[r2SCAN+D3(BJ)] Pt2SeSO8 [Amm2]: excess enthalpy over a mechanical mixture of Cmcm PtSeO4 and Cmcm PtSO4 = 2.638 meV/atom